Simulation summary

S4 Sn1 Zr1, neutral Zr monovacancy (VZr) in a sheet, 36-atom cell
functional: HSE12s
remark: doubtful
ionization potential: 7.08 eV

orthorhombic As1 Ga3 N1 Sb1 (100) (#44), 11.2 Å film
functional: DFT (r2SCAN)
ionization potential: 4.61 eV

trigonal Cl6 Cs1 In1 V1 (11-20) (#149), 6.5 Å film
functional: DFT (r2SCAN)
remark: not the ground state
ionization potential: 5.00 eV

monoclinic Ga1 In1 P2 (010) (#8), 10.0 Å film
functional: DFT (PBEsol)
ionization potential: 5.25 eV

Br6 Ge1 Tl1 Y1, (11-20) thin film, about 14 Å thick (on the ordered crystal's own axes)
functional: DFT (PBEsol)
ionization potential: 6.42 eV

orthorhombic Fe2 O6 Pb1 Sn1 (110) (#31), 8.9 Å film
functional: hybrid DFT (HSE06)
remark: not the ground state
ionization potential: 5.91 eV

LiLa2O3H (Immm), (010) surface, 3.7 Å film
functional: hybrid DFT (HSE06)
ionization potential: 5.35 eV

orthorhombic Ga1 N1 O2 Zn2 (100) (#36), 9.6 Å film
functional: DFT (r2SCAN)
ionization potential: 5.74 eV

TlCl (Fm-3m), (110) surface, 11.2 Å film
functional: DFT (r2SCAN)
ionization potential: 5.48 eV

cubic Ca1 Si1 Sr1 (110) (#216), 5.2 Å film
functional: hybrid DFT (HSE06)
ionization potential: 3.01 eV

At1 Hf1 N1, P dopant on a N site (PN) in a sheet, 1 in 8
functional: DFT (PBEsol)
remark: doubtful
ionization potential: 4.95 eV

Ca3STe2 (P63/mmc), (10-10) surface, 7.3 Å film
functional: DFT (LDA)
remark: doubtful: the cells may differ in a second way, such as a distortion that only some of them made, so their differences needn't come from the stated change
ionization potential: 4.23 eV

CoAsTe (P213), (001) surface, 14.8 Å film
functional: DFT (PBEsol)
ionization potential: 4.78 eV

tetragonal Cd1 Mg2 Te5 Zn2 (100) (#119), 4.4 Å film
functional: AM05
ionization potential: 5.44 eV

orthorhombic Ca1 H4 Pt1 (100) (#71), 3.9 Å film
functional: TM
ionization potential: 6.08 eV

cubic Au1 Ba2 Sb1 (110) (#225), 14.3 Å film
functional: hybrid DFT (HSE06)
ionization potential: 3.27 eV

monoclinic Hg1 Mg1 Te3 Zn1 (010) (#8), 4.5 Å film
functional: BEEF-vdW
ionization potential: 5.65 eV

trigonal Br6 Cs1 Sb1 Sr1 (11-20) (#149), 3.8 Å film
functional: DFT (PBEsol)
remark: doubtful: the cells may differ in a second way, such as a distortion that only some of them made, so their differences needn't come from the stated change
ionization potential: 6.33 eV

orthorhombic europium(II) hydride (EuH2) (#62), (001) slab, 10.4 Å film
functional: PBEsol+SOC
ionization potential: 2.14 eV

monoclinic Cd2 Mg2 S5 Zn1 (010) (#8), 4.0 Å film
functional: DFT (r2SCAN)
ionization potential: 6.57 eV

tetragonal Fr1 Hg1 Li1 Se2 (100) (#119), 4.4 Å film
functional: DFT (r2SCAN)
ionization potential: 5.02 eV

LiVSi2O6 clinopyroxene (110) (#15), 12.5 Å film
functional: rVV10
ionization potential: 4.44 eV

rhombohedral Cd1 Hg1 S2 (10-10) (#166), 7.1 Å film
functional: hybrid DFT (HSE06)
ionization potential: 5.67 eV

2H-tungsten ditelluride, 2D sheet, 4 layers
functional: DFT (LDA)
ionization potential: 4.93 eV